First-principles data

| crystal | case | functional | remark | result |
|---|---|---|---|---|
| InGaZnO4 (amorphous, low density, 5.53 g/cm³) | O atom (bonded to 1 In and 2 Ga; to 1 In, 2 Ga and 1 Zn without the defect; 3.49 Å from the defect) at an O vacancy (charge +2; the missing O was bonded to 2 In and 1 Ga; nearest metals In at 2.5 Å, Ga at 3.0 Å, In at 3.0 Å, Zn at 3.1 Å and In at 3.3 Å) | r²SCAN | not checked against measurements; a learned potential made the glass; without the cell's charged background, about 0.2 eV higher per unit of positive charge; with the core hole its sign may differ | initial-state O 1s core-level shift (CLS) from the mean O binding energy in the defect-free film 0.24 eV; O 1s BE shift (initial state only, same atom, defective minus pristine) -0.12 eV |
| InGaZnO4 (R3m) with Ce on 11.1% of the Ga sites (1.4×10²¹ cm⁻³) | crystal with Ga and Zn in separate layers, periodic array of neutral dopants, at the undoped r2SCAN lattice, no spin-orbit coupling | LAK on r2SCAN geometries | the same calculation in HSE06 missed its lab check; dopant states pin the Fermi level, so the carrier count is an estimate | calculated change in the gap between the host-like VBM and CBM on doping 0.113 eV |
| bare CoSi2(111), ending in a Si-Co-Si trilayer | I atom (bonded to Si, and to Co of the surface) of intact adsorbed SiH2I2, coverage 0.91 per nm² | r2SCAN+rVV10 | at best metastable, as a reacted form is lower | r(I-Si) 2.53 Å; I–Co(surf) bond length 2.68 Å; vertical distance above the highest heavy atom of the adsorbate-free surface 2.3 Å |
| Si-O bond breaking by H2O, with assistance from H3PO4, in the water-solvated Si(OSiH3)F2-OSiH3 cluster model of SiO2 | 1 M etchant, 3 more waters treated explicitly, associative channel, distinct from the lowest-lying path found | LC-ωPBE-D3(BJ)/SMD//B3LYP-D4 | this method missed its lab check | overall free-energy barrier ΔG‡ (25 °C, largest climb from the reactants or any earlier minimum) 66.6 kJ mol⁻¹ |